First-principles data

DD-PBE0 + transition-state theory with r2SCAN prefactors predicts that low-density a-InGaZnO$_4$ containing one V_O, ρ = 5.53 g cm⁻³ (simulation cell of 168 atoms, sample ID 1) (remark: a learned potential made the glass; not checked against measurements) has a log₁₀(D / cm² s⁻¹) in charge state +2 at 100 °C of -21.4, a log₁₀(D / cm² s⁻¹) in charge state +2 at 200 °C of -17.2, a log₁₀(D / cm² s⁻¹) in charge state +2 at 300 °C of -14.5 and a log₁₀(D / cm² s⁻¹) in charge state +2 at 400 °C of -12.6.